Crystal  Symmetry  System  Functional  Remark  Result  experimental value
TiPI  P3m1  freestanding sheet, 2L  LDA  doubtful  workfunction 3.91 eV  -
rock salt rubidium fluoride  -  (0 0 1) face, 8.6 Å slab  SCAN  -  ionization potential (IP) 6.09 eV  -
In$_{5}$PAs$_{3}$Sb  R3m  (11-20) face, 4.3 Å slab  PBEsol  -  electron affinity 3.65 eV  -
AlGa$_{2}$InO$_{6}$  Cm  -  PBE  -  average volume per atom 11.5 A^3/atom  -
NiAsP  Pca2$_{1}$  -  PBEsol  -  DOS near E$_{F}$ (about ±0.4 eV) 0.230 states/eV per atom  -
Cd$_{5}$PbSe$_{3}$S$_{2}$Te  Cm  -  PET-OMat-S+D3(BJ) (machine-learned potential)  -  formation energy -0.49 eV per atom  -
SnWTeSe$_{3}$  C2/m  -  PBEsol  doubtful: the cell and its end members may not have kept one structure  E$_{mix}$ (ref. WSnTe$_{4}$ and WSnSe$_{4}$, both Imma) -3.147 meV atom⁻¹  -
Mo$_{3}$NbAs$_{4}$  Pm  (001) biaxial strain ε$_{∥}$ = -1%, ordered-cell indexing  PBE  -  DOS near E$_{F}$ (about ±0.4 eV) 0.571 states/eV per atom  -
Sb$_{8}$Se$_{6}$TeS$_{5}$  -  freestanding sheet  HSE06  doubtful: it includes the strain energy of another functional's geometry  alloy formation energy referenced to the corresponding Sb$_{4}$Se$_{3}$Te$_{3}$ and Sb$_{4}$Se$_{3}$S$_{3}$ sheets 7.168 meV atom⁻¹  -
ReMoS$_{4}$  Pmma  freestanding sheet, 2L  vdW-DF2  -  DOS near E$_{F}$ (about ±0.2 eV) 0.511 states/eV per atom  -
BeGeAs2  R3m  -  PET-MAD-S 1.6 (machine-learned potential)  -  average volume per atom 20.0 A^3/atom  -
CaMg2Sb2  P-3m1  (0001) surface, 22.4 Å film  PBEsol  -  mean nearest-neighbour distance 2.895 Å; vertical distance between the film's topmost and bottommost nuclei 19.96 Å; minimum distance between any two atoms 2.751 Å  -
CdZn$_{3}$S$_{4}$  P-43m  -  PBEsol+D3(BJ)  -  average volume per atom 20.3 A^3/atom  -
In5AlSb6  Cm  -  PW91  doubtful: it includes the strain energy of another functional's geometry  formation energy -0.14 eV per atom  -
InTlLi$_{5}$  R3m  substitutional tin impurity at the thallium site (SnTl), substituted fraction x = 1/4  PBE+D3(BJ)  doubtful: it includes the strain energy of another functional's geometry  substitutional energy -0.74 eV  -
PtHfS$_{4}$  P2/m  freestanding sheet, thickness 1 layer  PBE+D3(BJ)  doubtful: the cell's symmetry or starting geometry may have kept it from a lower structure  calculated direct band gap 1.109 eV  -
CoFeTaSc  P4mm  (1 1 0) face, 4.3 Å slab  SevenNet-l3i5 (machine-learned potential)  -  surface energy σ 1.39 J m-2  -
SnGe4STe4  Cm  (010) surface, 8.4 Å film  HSE06@PBE  -  calculated direct band gap 1.303 eV  -
In$_{3}$P$_{2}$Sb  I-4m2  -  MACE-MPA-0 (machine-learned potential)  -  formation energy -0.17 eV per atom  -
CaSrBr$_{3}$Cl  R3m  -  rev-vdW-DF2  doubtful: the cell and its end members may not have kept one structure  E$_{mix}$ (ref. SrCaCl$_{4}$ and SrCaBr$_{4}$, both R-3m) 14.33 meV atom⁻¹  -
Bi$_{3}$SbTe$_{6}$  Cm  freestanding sheet, 2L  PBE+D3(BJ)  doubtful  electron affinity 4.41 eV  -
Al$_{2}$GaYO$_{6}$  R32  -  PBE  -  average electron effective mass 0.36 m0  -
Al$_{2}$Mg  I4$_{1}$/amd  +1.5% biaxial strain in the (001) plane  PBE  -  DOS near E$_{F}$ (about ±0.4 eV) 0.392 states/eV per atom  -
lithium iron arsenide  P4/nmm  (1 0 0) face, 7.6 Å slab  PBE  -  workfunction 4.12 eV  -
WSSe  R3m  sheet, 1 layer  HSE06  doubtful  electron affinity 3.77 eV  -
aluminium tantalate  P2/c  (0 0 1) face, 9.8 Å slab  PBEsol  -  surface energy σ 1.65 J m-2  -
zinc blende aluminum nitride  -  (1 1 0) face, 7.7 Å slab  RPBE  -  electron affinity 2.86 eV  AlN (P63mc): electron affinity 1.9 eV
ReWO$_{6}$  P4/mmm  neutral oxygen vacancy (VO) (next to 2 Re), 32-atom host supercell  PBE  -  DOS near E$_{F}$ (about ±0.4 eV) 0.268 states/eV per atom  -
PtFeSi$_{4}$  R-3m  -  PET-OMat-S (machine-learned potential)  -  formation energy -0.41 eV per atom  -
GeSc2Se2Te2  R3m  -  rVV10  -  DOS near E$_{F}$ (about ±0.4 eV) 0.234 states/eV per atom  -
ferroelectric lithium tantalate  R3c  (11-20) face, 10.3 Å slab  PW91  doubtful: it includes the strain energy of another functional's geometry  surface energy σ 1.25 J m-2  -
Ni$_{2}$ZnO$_{4}$ spinel  -  -  LDA  -  magnetic moment 0.27 μB per atom  -